DFT results

Task: estimate the LDA result for a neutral In vacancy (site 1 of 5) in In5AlAs3Sb3 [Pm] (24-atom cell, from the pure elements) (remark: doubtful: it includes the strain energy of another functional's geometry).
Answer: formation energy 2.79 eV

Task: estimate the optB88-vdW result for a neutral Se vacancy (site 5 of 5) in Cd10SSe5Te4 [P1] (40-atom cell, from the pure elements) (remark: doubtful: it includes the strain energy of another functional's geometry).
Answer: formation energy 2.16 eV

Task: estimate the SevenNet-l3i5 (machine-learned potential) result for tetragonal NaAcPb₂S₄ [No. 119].
Answer: cell volume per atom 27.0 A^3/atom

Task: estimate the PBEsol result for the (1 1 0) facet of tetragonal ordered Zr₀.₂Ti₀.₈ [No. 87] (13.9 Å thick film).
Answer: electronic DOS in a window of about ±0.2 eV centered on the Fermi energy 1.502 states/eV per atom

Q: What does r2SCAN+SOC give for Sb at the Ir position in monoclinic RhIr₂Te₆ [No. 12] (site fraction 1/12)?
A: The electronic DOS in a window of about ±0.4 eV centered on the Fermi energy is 0.320 states/eV per atom.

Task: estimate the HSE06 result for a two-dimensional crystal of InSb₂Te₄.
Answer: electronic DOS in a window of about ±0.4 eV centered on the Fermi energy 0.329 states/eV per atom

Q: What does r2SCAN give for As at the S position (site 1 of 2) in monoclinic Cu₂CdSiS₃Te [No. 8] (site fraction 1/12)?
A: The substitution energy is 1.56 eV.

Task: estimate the rVV10 result for 1T-vanadium disulfide.
Answer: electronic DOS in a window of about ±0.4 eV centered on the Fermi energy 0.631 states/eV per atom, spin polarization around the Fermi energy 9.89 % and largest local spin magnetic moment μ_spin 0.561 μ_B

Task: estimate the HSEsol result for the (0 0 1) facet of monoclinic RuInO₄ [No. 13] (7.8 Å thick film) (remark: not the ground state).
Answer: computed electronic band gap 1.67 eV

Task: estimate the BEEF-vdW result for Mn at the Hg position in wurtz-stannite Cu₂HgSiS₄ (site fraction 1/4).
Answer: total spin moment per cell 5.002 μ_B and largest local spin magnetic moment μ_spin 4.265 μ_B

Task: estimate the PET-OMat-S (machine-learned potential) result for tetragonal Co₂NiPd₁₁Sb₂ [No. 139].
Answer: B_0 149 GPa

Task: estimate the WC result for hexagonal ordered Hf₀.₅Ti₀.₅As₀.₅P₀.₅ [No. 187].
Answer: electronic DOS in a window of about ±0.4 eV centered on the Fermi energy 0.350 states/eV per atom

Q: What does optB88-vdW give for Ge at the Sb position in rhombohedral Nb₂CSb [No. 166] (site fraction 1/13)?
A: The electronic DOS in a window of about ±0.4 eV centered on the Fermi energy is 0.656 states/eV per atom.

Task: estimate the PBEsol+SOC result for the (1 0 0) facet of tetragonal YFeSi [No. 129] (6.0 Å thick film).
Answer: total magnetic moment per atom 0.40 μB/atom

Q: What does WC give for the (1 0 0) facet of orthorhombic BaCaGe [No. 62] (8.5 Å thick film)?
A: The surface energy σ is 1.02 J m⁻².

Q: What does r2SCAN give for the (1 0 0) facet of tetragonal CaScSb [No. 139] (8.9 Å thick film)?
A: The electronic DOS in a window of about ±0.2 eV centered on the Fermi energy is 1.212 states/eV per atom.

Q: What does PBEsol+DMFT give for Fe2NiB2 [Immm]?
A: The largest persistent d-electron local moment in the paramagnet is 1.053 μ_B, the maximum instantaneous local moment of a d shell is 1.982 μ_B and the QP mass enhancement is 2.331.

Task: estimate the HSE06 result for the (1 1 0) facet of tetragonal Y₅Cu₄Al [No. 123] (7.3 Å thick film) (remark: doubtful: it includes the strain energy of another functional's geometry).
Answer: surface energy σ 1.18 J m⁻²

Task: estimate the WC result for the (0 1 0) facet of orthorhombic Au₃In₅Sb [No. 44] (13.9 Å thick film).
Answer: electronic DOS in a window of about ±0.2 eV centered on the Fermi energy 0.445 states/eV per atom

Q: What does SOGGA11 give for vanadium at the Sc position (13-fold site) in tetragonal Sc₅P₄O [No. 79] (site fraction 1/15)?
A: The electronic DOS in a window of about ±0.4 eV centered on the Fermi energy is 0.274 states/eV per atom, the spin polarization around the Fermi energy is 22.99 %, the total spin moment per cell is 2.274 μ_B and the largest local spin magnetic moment μ_spin is 1.786 μ_B.

Q: What does r2SCAN give for the (101̄0) facet of trigonal Sc₃Pt₂ [No. 164] (3.9 Å thick film)?
A: The electronic DOS in a window of about ±0.2 eV centered on the Fermi energy is 1.182 states/eV per atom.

Task: estimate the r2SCAN result for a neutral Cu-on-W antisite defect (site 2 of 3) in tetragonal W₄IrCuAl₁₀ [No. 123] (cell size N_atoms = 32).
Answer: electronic DOS in a window of about ±0.4 eV centered on the Fermi energy 0.295 states/eV per atom

Task: estimate the HSEsol result for a (110) film of Sc2CoGa (about 9 Å thick) (remark: not the ground state).
Answer: electronic DOS in a window of about ±0.2 eV centered on the Fermi energy 0.267 states/eV per atom, spin polarization around the Fermi energy -20.12 % and largest local spin magnetic moment μ_spin 1.779 μ_B

Task: estimate the PBEsol result for a (001) film of Sc3BiTe2 (about 12 Å thick (on the ordered crystal's own axes)).
Answer: work function Φ 3.36 eV